First-principles data

- CoWAs2 (space group P63/mmc): PBEsol ΔEf -0.2 eV atom⁻¹
- HgTe (space group P3221): r²SCAN median optical transition energy 2.986 eV